Crystal  Space group  Case  Functional  Remark  Result
BaSrIn2P2  P-3m1  -  B3PW91  -  cell volume per atom 29.5 A^3/atom
USbBi  P4/nmm  +3.6% biaxial strain in the (001) plane  DFT-r2SCAN  -  total magnetic moment per atom 0.00 Bohr magnetons per atom
CaLaGeSn  Amm2  -  SG4  -  cell volume per atom 27.7 A^3/atom
LaYO3  R-3  pressurized to 3 GPa  SCAN+rVV10  -  cell volume per atom 15.5 A^3/atom
ZrNbSi2Bi2  P4mm  +2.4% [001] uniaxial strain  DFT-HSE06  -  theoretical bandgap 0.00 eV
Cs2BaCd2S4  C2/m  -  SevenNet-0 (machine-learned potential)  -  formation energy per atom -1.18 eV/atom
MoSi3C4  Fmm2  Amm2 ordered phase  MACE-MPA-0 (machine-learned potential)  -  shear modulus (VRH average) 87.20 GPa; Young's modulus E in the Hill approximation 222.4 GPa; highest phonon frequency at q = 0 for the cell used in the calculation 680.9 cm-1; E − E(Pmm2 ordering) 81.83 meV/atom; Poisson's ratio (Voigt–Reuss–Hill average) 0.275; speed of sound (longitudinal, polycrystalline) 8.188 km/s
RuNi5Cu4  P4/mmm  -  PET-OMat-S (machine-learned potential)  -  shear modulus (VRH average) 78.55 GPa; Young's modulus E in the Hill approximation 206.7 GPa; elastic stiffness constant C11 303.0 GPa; elastic stiffness constant C12 104.4 GPa; elastic stiffness constant C13 160.9 GPa; elastic stiffness constant C33 225.1 GPa
Mg2ZrTaN4  Imma  Imma configuration, 46% heteroatomic pairs  HSEsol+SOC  -  theoretical bandgap 0.00 eV
TiNbV2N4  P4/mmm  -  DFT-r2SCAN  doubtful: a missing or small moment may come from starting with too little spin, or none  crystal density 6.546 g/cm^3; average distance from each atom to its closest neighbor 2.082 Å; cell length a 2.995 Å; unit-cell edge length c 8.448 Å; average distance from the Ti site to its 6 nearest neighbors 2.102 Å
SrLaBiZrO6  R3  -  DFT-r2SCAN  -  cell volume per atom 16.0 A^3/atom
ZrMo2SiC4  P3m1  +1% biaxial strain parallel to (11-20)  DFT-PBEsol  -  theoretical bandgap 0.00 eV
ordered In0.125Ga0.375Al0.5N  P3m1  -  DFT-PBEsol  -  directionally averaged hole effective mass (harmonic mean) 0.779 m_e
Al2Te5  Cmc21  -  r²SCAN+rVV10  -  crystal density 4.970 g/cm^3; average distance from each atom to its closest neighbor 2.668 Å; cell length a 4.168 Å; b lattice parameter 16.04 Å; unit-cell edge length c 13.84 Å; average distance from the Al site to its 4 nearest neighbors 2.656 Å
ScNb2Al4  I4/mmm  on the lattice of LuNb2Al4  HISS  -  density of states within about 0.2 eV of the Fermi energy 0.252 states/eV per atom
CuCdGe2As4  I-4  -2.4% biaxial strain parallel to (001)  DFT-r2SCAN  -  cell length a 5.625 Å; unit-cell edge length c 11.54 Å; crystal density 5.650 g/cm^3; average distance from each atom to its closest neighbor 2.404 Å; shortest Ge–X distance (X in the first shell) 2.442 Å; longest Ge bond length in the first coordination shell 2.454 Å